Calculated properties

At the PBEsol on HSE06 geometries level, Ga_Si-V_Si in diamond cubic silicon (charge 0, spin 1/2, about Cs symmetry, nucleus: Si with 4 Si at 2.36 Å, 3.83 Å from the atom with the most spin) (remark: the isotropic part lacks core polarization) shows an isotropic ²⁹Si hyperfine coupling a of -21.3 MHz and an axial ²⁹Si hyperfine coupling b (A∥ = a + 2b) of -3.72 MHz.